* Hf2Os3Al (R-3m): r2SCAN heat of formation -0.49 eV per atom
* KScHBP2O9 (P-1): r2SCAN heat of formation -2.65 eV per atom
* KLuGe2O6 (C2/c): r²SCAN+rVV10 heat of formation -2.49 eV per atom
* L12 Cu3Ag: r2SCAN heat of formation 0.10 eV per atom
* 1T-HfTe2 (P-3m1): r²SCAN+D4 heat of formation -0.99 eV per atom
* AgCrZrS4 (Imma): r²SCANh heat of formation -1.24 eV per atom
* Ba2Au3Pb5 (Ibam): r2SCAN heat of formation -0.51 eV per atom
* Sr2AuSb (Fm-3m): r2SCAN heat of formation -1.07 eV per atom